Simulation summary

| Crystal | System | Method | Remark | Result |
|---|---|---|---|---|
| a-HfO2 with an OH site density of 6.7 sites/nm² | reaction O-[C4H12NSi]* + Hf(OiPr)4 → O-Hf(OiPr)3* + [C4H12NSi]OiPr (Hf(OiPr)4 = tetraisopropoxohafnium) at a full inhibitor layer of bis(dimethylamino)dimethylsilane (bound by SiMe2(NMe2)2 + H* → SiC4H12N* + C2H7N; 1.7 per nm²), less one molecule per cell,, in-plane cell area 1.19 nm², pressure of the gas 10 Pa | transition-state theory on HSE06-D3(BJ)//r2SCAN+rVV10 | not checked against measurements; crowded by its periodic images; one patch of a glass that a learned potential made; with estimated vibrations | log10 of the forward rate constant from the adsorbed state (s⁻¹) at 250 °C -2.8 |
| amorphous SiO2 bearing 4.1 fluorine atoms per square nanometer | reaction MoOCl4 → MoOCl4* (with its Mo=O added across a bond of the surface's Si, which opens), in-plane cell area 1.45 nm², pressure of the gas 10 Pa | transition-state theory on ωB97M-V//r2SCAN+rVV10 | r2SCAN+rVV10 missed its lab check on sticking probabilities; a higher saddle may lie on the way; one patch of a glass that a learned potential made; the slab has a lower form; with estimated vibrations | log10 of the forward rate constant from the adsorbed state (s⁻¹) at 250 °C -4.6 |
| clean W(110) | reaction [C8H17S]* + MoCl5 → Cl* + [C8H17S]MoCl4* at a full inhibitor layer of 1-octanethiol (bound by OctSH → C8H17S* + ½ H2; 6.1 per nm²), less one molecule per cell,, in-plane cell area 1.48 nm², pressure of the gas 10 Pa | transition-state theory on rev-vdW-DF2//r2SCAN+rVV10 | not checked against measurements; from a constrained structure, not a true saddle; the adsorbed precursor is ionized, so this holds only at about one per cell; the top may be a constrained point on the way into the layer; with estimated vibrations | log10 of the forward rate constant from the adsorbed state (s⁻¹) at 400 °C 5.0 |